{"compound": "Sc₃VRu₄", "space_group": "No. 166", "system": "biaxially strained by +1.5% in the (0001) plane", "method": "PET-OMat-S (machine-learned potential)", "strain energy [meV per atom]": 4.582, "mean in-plane normal stress in the tension-positive convention [GPa]": 3.090}
{"compound": "PdPt₅", "space_group": "No. 12", "system": "pressurized to 7.5 GPa", "method": "EAM (force field)", "V/N [Å³ per atom]": 14.6}